{"compound": "α-quartz SiO2(0001) with 9.7 geminal silanols per nm²", "system": "etch step (*O)2Si(OH)2 + HF(g) → (*O)2SiF(OH) + H2O(g) (HF replacing OH), 1.44 nm² cell", "method": "ωB97M-V//r2SCAN+rVV10 with a CCSD(T) cluster correction", "remark": "not checked against measurements", "initial-state adsorption energy E_ads (negative values indicate binding) [eV]": -0.44, "E_rxn, isolated reactants to isolated products [eV]": -0.01, "E(adsorbed products) − E(separated reactants) [eV]": -0.47, "energy change on desorption of the gaseous product [eV]": 0.46}
{"compound": "Ge(001)-2x1:H", "system": "reaction SiCl2(g) + H* → SiHCl2* (insertion in a surface bond) at a surface Ge atom, 2.56 nm² simulation cell", "method": "rev-vdW-DF2//r2SCAN+rVV10", "remark": "not checked against measurements", "binding energy before reaction (negative if bound) [eV]": -0.63, "reaction energy with the separated reactants as the zero of energy, to the product [eV]": -1.87}